Simulation summary

Crystal; Symmetry; Case; Theory; Result
TiPt2S6; R-3, #148; 1.5 GPa; B3PW91; calculated bandgap energy 1.87 eV
Mg2Sc6O; Fm-3m, #225; 4.5 GPa; DFT (r2SCAN); V/N 19.7 Å³/atom
K3AlF6; Fm-3m; -; evGW@r²SCAN; calculated bandgap energy 11.86 eV
MnCo5Tl6; Cmmm, #65; -; PET-OMat-S (machine-learned potential); compression modulus 114 GPa